Crystal, Space group, Case, Functional, Remark, Result
Cs3SO4F, No. 215, "neutral O_i defect, 36-atom cell", DSH, "doubtful: differences from other cells or methods may come from unequal k-meshes, smearings or other settings", largest atomic spin magnetic moment 1.809 μ_B
RbKBi2O4, C2, "(100) surface, 16.3 Å film", DFT-HSE06, -, VBM depth below vacuum 5.6 eV
intermetallic TiV8Mo3, No. 156, "Nb_V defect (site 1 of 4), 1 in 24", DFT-HSE06, -, energy of substitution 0.7 eV
AgZnGaSe3 (silver zinc gallium selenide), No. 8, "(010) surface, 4.0 Å film", PBEsol+D3(BJ), -, electron affinity 3.5 eV
intermetallic SrCa2Au, No. 99, -, DFT-PBEsol, -, minimum optical phonon frequency ω_min at the Γ point (imaginary modes negative) 69.86 1/cm
MnPt7Si2 (manganese platinum silicide), No. 139, "(100) surface, 5.9 Å film", DFT-r2SCAN, not the ground state, D(E) averaged from about 0.2 eV below to about 0.2 eV above E_F 0.539 states/eV per atom; spin polarisation of the electronic states near the Fermi level 1.06 %; largest atomic spin magnetic moment 4.384 μ_B
Sn5S8Se2, No. 12, "2D sheet, 1 layer", r²SCAN+D3(BJ), -, electron affinity 5.2 eV
intermetallic CuGa4, No. 152, -, DFT-r2SCAN, -, heat of formation 0.0 eV/atom
CaPdAs2, P21/m, -, DFT (LDA), -, D(E) averaged from about 0.4 eV below to about 0.4 eV above E_F 0.350 states/eV per atom
SmLu3S8 (samarium lutetium sulfide), No. 1, -, SevenNet-0 (machine-learned potential), -, S-wave velocity of the polycrystalline material 2.247 km s⁻¹; elastic Debye temperature θ_D 277.4 K
FeGe2, I4/mcm, -, DFT-PBEsol, -, atomic volume 14 Å³ per atom
Cd3SnSe4 (cadmium tin selenide), No. 121, "(100) surface, 15.6 Å film", DFT-HSE06, -, calculated band gap E_g 0.6 eV
L21 Co2MnGa, -, "Pd_Mn defect, 1 in 8", DFT (LDA), -, D(E) averaged from about 0.4 eV below to about 0.4 eV above E_F 0.804 states/eV per atom; spin polarisation of the electronic states near the Fermi level 40.97 %; largest atomic spin magnetic moment 2.640 μ_B
La2Co2Ge2N(010) slab, No. 12, 7.9 Å film, DFT-HSE06, -, D(E) averaged from about 0.2 eV below to about 0.2 eV above E_F 0.491 states/eV per atom
intermetallic Nb3Al5, No. 123, "Fe_Al defect (next to 6 Al and 6 Nb), 1 in 20", DFT-r2SCAN, doubtful, M_tot per cell 2.238 μ_B
chalcopyrite CuGaSe2(110) slab, No. 122, 7.9 Å film, DFT-HSE06, -, VBM depth below vacuum 5.8 eV
CuAlGe, F-43m, "neutral Cu-on-Al antisite, 24-atom cell, from the pure elements", MACE-MPA-0 (machine-learned potential), -, ΔE_f 0.4 eV
GeSiC(110) slab, No. 109, 5.9 Å film, DFT-r2SCAN, -, work function φ 5.2 eV
In2AlNAs2(100) slab, No. 119, 5.9 Å film, DFT-HSE06, -, calculated band gap E_g 0.6 eV
intermetallic TiRh3, No. 221, -, HSEsol, -, D(E) averaged from about 0.2 eV below to about 0.2 eV above E_F 0.605 states/eV per atom; Fermi velocity averaged over the Fermi surface 5.475 10⁵ m/s
intermetallic IrRh2In4, No. 166, -, MACE-MPA-0 (machine-learned potential), -, minimum optical phonon frequency ω_min at the Γ point (imaginary modes negative) 74.43 1/cm
InGaTe2 (indium gallium telluride), -, 2D sheet, DFT-HSE06, doubtful, VBM depth below vacuum 5.9 eV
intermetallic Ti2TaNi2Al5, No. 127, -, PET-OMat-S (machine-learned potential), -, minimum optical phonon frequency ω_min at the Γ point (imaginary modes negative) 65.24 1/cm
NbW2Mo, F-43m, "(110) surface, 4.5 Å film", WC, -, work function φ 4.2 eV